Formula	Space group	Case	Method	Remark	Result
hcp Hf	P63/mmc	(11-20) surface, 4.8 Å film	DFT-PBE	-	DOS near E_F (about ±0.2 eV) 1.079 states/eV per atom
B32 LiAl	-	-	DFT-PBEsol	-	DOS near E_F (about ±0.2 eV) 0.179 states/eV per atom; average Fermi velocity 5.515 10⁵ m/s
PdAuSn2	-	(10-10) film, about 15 Å thick, with Sb for the outermost Sn	DFT-PBE	doubtful	DOS near E_F (about ±0.2 eV) 0.508 states/eV per atom
MoP	P-6m2	-	DFT-PBE	-	DOS near E_F (about ±0.2 eV) 0.404 states/eV per atom; average Fermi velocity 6.046 10⁵ m/s